WC predicts that AuCuIn4 [I422] has a formation enthalpy of -0.08 eV atom⁻¹.

B3LYP gives ScInN2 [P3m1] (-1.5% biaxial strain in the (0001) plane) a computed minimum direct energy gap of 2.999 eV.

LDA predicts that MgCd2ZnS4 [P3m1] (-0.8% uniaxial strain along [11-20]) has a computed minimum direct energy gap of 1.160 eV.

PBEsol predicts that NbSe2F [Amm2] (at 8 GPa) has a cell volume per atom of 23.2 A^3/atom.